DFT results

Within r²SCAN, ordered Hf0.5Ti0.5C(10-14) (space group #166) (remark: on (10−14), with the saddle 0.03 eV below the gas) is found to have a barrier to splitting gaseous NH3 in r2SCAN of 0.00 eV.
L21 Co2FeAl(110) was studied in r²SCAN (remark: on (110), N next to Co and Fe, H to Fe), where its barrier to splitting gaseous NH3 in r2SCAN equals 0.30 eV, its barrier to splitting adsorbed NH3 in r2SCAN equals 1.04 eV and its transition-state energy for splitting NH3 in r2SCAN equals 0.3 eV.
CrB-type yttrium monosilicide(111) (space group #63) was studied in r²SCAN (remark: on (111), with the saddle 0.06 eV below the gas), where its barrier to splitting gaseous NH3 in r2SCAN equals 0.00 eV.
Within r²SCAN, ScNiAs(210) (space group #62) (remark: on (210), with the saddle 0.03 eV below the gas) is found to have a barrier to splitting gaseous NH3 in r2SCAN of 0.00 eV.
Within r²SCAN, BaSr2As2(01-11) (space group #164) (remark: on (01−11), N next to Sr, H to As and Sr) is found to have a barrier to splitting gaseous NH3 in r2SCAN of 0.12 eV, a barrier to splitting adsorbed NH3 in r2SCAN of 0.82 eV and a transition-state energy for splitting NH3 in r2SCAN of 0.12 eV.
The (111) surface of TaB (space group Cmcm) was studied in r²SCAN (remark: on (111), with the saddle 0.35 eV below the gas), where its barrier to splitting gaseous NH3 in r2SCAN equals 0.00 eV.
Within r²SCAN, Ca2CrN3(110) (space group #2) (remark: on (110), with the saddle 0.78 eV below the gas) is found to have a barrier to splitting gaseous NH3 in r2SCAN of 0.00 eV.
CaTaN2(10-14) (space group #166) was studied in r²SCAN (remark: on (10−14), with the saddle 0.14 eV below the gas), where its barrier to splitting gaseous NH3 in r2SCAN equals 0.00 eV.
Ba4SrGe3(112) (space group #140) was studied in r²SCAN (remark: on (112), with the saddle 0.16 eV below the gas), where its barrier to splitting gaseous NH3 in r2SCAN equals 0.00 eV.
The (0001) surface of CaZnSi (space group P63/mmc) was studied in r²SCAN (remark: on (0001), with the saddle 0.26 eV below the gas), where its barrier to splitting gaseous NH3 in r2SCAN equals 0.00 eV.
The (12-30) surface of Zn13VO14 (space group P3) was studied in r²SCAN (remark: on the Zn6VO7 side of (12−30), with the saddle 0.25 eV below the gas), where its barrier to splitting gaseous NH3 in r2SCAN equals 0.00 eV.
Al4SiAs2Te(110) (space group #82) was studied in r²SCAN (remark: on (110), with the saddle 1.08 eV below the gas), where its barrier to splitting gaseous NH3 in r2SCAN equals 0.00 eV.
The (11-20) surface of Ba3GeO4 (space group R3m) was studied in r²SCAN (remark: on (11−20), with the saddle 0.24 eV below the gas), where its barrier to splitting gaseous NH3 in r2SCAN equals 0.00 eV.
LiGa4Al12As16(110) (space group #217) was studied in r²SCAN (remark: on the AlAs side of (110), with the saddle 0.36 eV below the gas), where its barrier to splitting gaseous NH3 in r2SCAN equals 0.00 eV.
Zr4N5H(130) (space group #79) was studied in r²SCAN (remark: on (130), with the saddle 0.53 eV below the gas), where its barrier to splitting gaseous NH3 in r2SCAN equals 0.00 eV.
Within r²SCAN, the (010) surface of HfGe (space group Cmcm) (remark: on (010), nearest to Ge and Hf) is found to have a barrier to splitting gaseous NH3 in r2SCAN of 0.38 eV, a barrier to splitting adsorbed NH3 in r2SCAN of 1.41 eV, a transition-state energy for splitting NH3 in r2SCAN of 0.38 eV and an energy of NH3's fragments side by side in r2SCAN of -0.04 eV.
Within r²SCAN, the (010) surface of K2Ba9Sn3O4 (space group Cmmm) (remark: on (010), with the saddle 0.57 eV below the gas) is found to have a barrier to splitting gaseous NH3 in r2SCAN of 0.00 eV.
Within r²SCAN, LiSn3(0001) (space group #166) (remark: on (0001), N next to Li, H to Li and Sn) is found to have a barrier to splitting gaseous NH3 in r2SCAN of 0.38 eV, a barrier to splitting adsorbed NH3 in r2SCAN of 1.15 eV and a transition-state energy for splitting NH3 in r2SCAN of 0.38 eV.
CaYHf8C3N7(0001) (space group #160) was studied in r²SCAN (remark: on the second side of (0001), with the saddle 0.64 eV below the gas), where its barrier to splitting gaseous NH3 in r2SCAN equals 0.00 eV.
La11Se8S8(001) (space group #5) was studied in r²SCAN (remark: on (001), N next to La, H to S), where its barrier to splitting gaseous NH3 in r2SCAN equals 0.32 eV, its barrier to splitting adsorbed NH3 in r2SCAN equals 1.28 eV, its transition-state energy for splitting NH3 in r2SCAN equals 0.32 eV and its energy of NH3's fragments side by side in r2SCAN equals -0.03 eV.
Within r²SCAN, Li4SrO(001) (space group #129) (remark: on the SrO side of (001), with the saddle 0.24 eV below the gas) is found to have a barrier to splitting gaseous NH3 in r2SCAN of 0.00 eV.
Within r²SCAN, Ti2W2C3(201) (space group #65) (remark: on (201), N next to W, H to Ti and W) is found to have a barrier to splitting gaseous NH3 in r2SCAN of 0.02 eV, a barrier to splitting adsorbed NH3 in r2SCAN of 0.97 eV, a transition-state energy for splitting NH3 in r2SCAN of 0.02 eV and an energy of NH3's fragments side by side in r2SCAN of -1.24 eV.
The (130) surface of ThGeO (space group Cmcm) was studied in r²SCAN (remark: on (130), with the saddle 0.09 eV below the gas), where its barrier to splitting gaseous NH3 in r2SCAN equals 0.00 eV.
Na2Ca9Sn3O4(010) (space group #65) was studied in r²SCAN (remark: on (010), with the saddle 0.66 eV below the gas), where its barrier to splitting gaseous NH3 in r2SCAN equals 0.00 eV.